1. 4H-SiC, complex of S on the C site and B on the Si site (S_C–B_Si), 4H polytype, charge +1, on the Si site with 4 C at 1.88 to 1.89 Å and the C site with 4 Si at 1.88 to 1.90 Å, atom: S with 1 B at 2.07 Å and 3 Si at 2.18 to 2.19 Å, part of the defect: r2SCAN ΔSCF (remark: such values missed their lab check, which had only other elements) S 2p XPS chemical shift vs. S on the C site (q = +2) -0.76 eV, initial-state component of the S 2p XPS chemical shift, referenced to sulfur substituting for carbon in the +2 charge state -0.72 eV, final-state contribution to the S 2p core-level shift relative to S on the C site in charge state +2 -0.04 eV